Computed values

With r2SCAN, we obtain for TaSc5 (Amm2, no. 38) a D(EF) with spin-orbit interaction of 1.02 per eV per atom and an E_coh (SOC) of 4.49 eV atom⁻¹.